r2SCAN+rVV10, at 0 K, by one route run on Sn5P12S5 (P21) finished: spontaneous polarisation = 34.3 μC/cm2
MS2, at 0 K, by one route run on KBiTi2O6 (Pma2) finished: spontaneous polarisation = 90.3 μC/cm2
r2SCAN+rVV10, at 0 K, by one route run on K3CuIn4Se8 (P21) finished: spontaneous polarisation = 3.0 μC/cm2
r2SCAN+U+rVV10, at 0 K, by one route run on LiCaMgFeO4 (P21/m) finished: spontaneous polarisation = 0 μC/cm2
r2SCAN, at 0 K, by one route run on orthorhombic perovskite potassium niobate finished: spontaneous polarisation = 47.3 μC/cm2; vs experimental value: spontaneous polarisation 37 μC/cm²
r2SCAN, at 0 K, by one route run on aluminum nitride finished: spontaneous polarisation = 134.7 μC/cm2; vs experimental value: spontaneous polarisation 5.5 μC/cm² (wurtzite, along c, magnitude, from stacking fault potential, uncertainty 0.032, electron holography)
r2SCAN+U, at 0 K, by one route run on bismuth ferrite (Cc) finished: spontaneous polarisation = 146.8 μC/cm2; vs experimental value: BiFeO3 (phase not stated): spontaneous polarisation 100 μC/cm² (maximum value over temperature)
r2SCAN+D4, at 0 K, by one route run on NbSe2I2 (C2/m) finished: spontaneous polarisation = 0 μC/cm2
r2SCAN, at 0 K, by one route run on Li6Zn2Ta5Sb5O30 (P1) finished: spontaneous polarisation = 28.6 μC/cm2
r2SCAN, at 0 K, by one route run on tetragonal PTO (P4mm) finished: spontaneous polarisation = 116.5 μC/cm2; vs experimental value: spontaneous polarisation 75 μC/cm² (perovskite, 298 K)
r2SCAN+U, at 0 K, by one route run on WMoO6 (Pc) finished: spontaneous polarisation = 81.5 μC/cm2
r2SCAN, at 0 K, by one route run on wurtzite cadmium oxide (P63mc) finished: spontaneous polarisation = 59.3 μC/cm2
r2SCAN, at 0 K, by one route run on FeO (C2/m) finished: spontaneous polarisation = 0 μC/cm2
r2SCAN+rVV10, at 0 K, by one route run on Ge5P12Se5 (P21/m) finished: spontaneous polarisation = 0 μC/cm2
r2SCAN+U, at 0 K, by one route run on WMo7O24 (R3) finished: spontaneous polarisation = 95.2 μC/cm2
r2SCAN, at 0 K, by one route run on Bi2MnTiO6 (P21) finished: spontaneous polarisation = 145.5 μC/cm2
r2SCAN, at 0 K, by one route run on RbSnF3 (Pnma) finished: spontaneous polarisation = 0 μC/cm2
r2SCAN+U, at 0 K, by one route run on CaMg30TiO32 (P4/mmm) finished: spontaneous polarisation = 0 μC/cm2
r2SCAN, at 0 K, by one route run on RbSbSiO5 (Pna21) finished: spontaneous polarisation = 11.3 μC/cm2
r2SCAN+U, at 0 K, by one route run on V2Mo3O14 (C2) finished: spontaneous polarisation = 33.0 μC/cm2
r2SCAN, at 0 K, by one route run on wurtzite lanthanum nitride finished: spontaneous polarisation = 57.0 μC/cm2
r2SCAN+D4, at 0 K, by one route run on NbSI2 (P1) finished: spontaneous polarisation = 38.8 μC/cm2
r2SCAN, at 0 K, by one route run on Li2Al4NbVN8 (P21) finished: spontaneous polarisation = 95.6 μC/cm2
r2SCAN+rVV10, at 0 K, by one route run on Cu3Cd6In3Sn2S14 (P1) finished: spontaneous polarisation = 38.1 μC/cm2
r2SCAN+U, at 0 K, by one route run on Mg2Zn3Ti5O15 (Cc) finished: spontaneous polarisation = 97.2 μC/cm2
r2SCAN, at 0 K, by one route run on CdZnO2 (Pna21) finished: spontaneous polarisation = 73.1 μC/cm2
r2SCAN+U, at 0 K, by one route run on BaPbFeNbO6 (Aem2) finished: spontaneous polarisation = 40.4 μC/cm2
r2SCAN, at 0 K, by one route run on bismuth iron chromium oxide (P21) finished: spontaneous polarisation = 56.3 μC/cm2; vs experimental value: Bi2FeCrO6 (phase not stated): spontaneous polarisation 60 μC/cm² (film, along [001], 77 K)
r2SCAN, at 0 K, by one route run on LiAl2VN4 (Pmn21) finished: spontaneous polarisation = 131.6 μC/cm2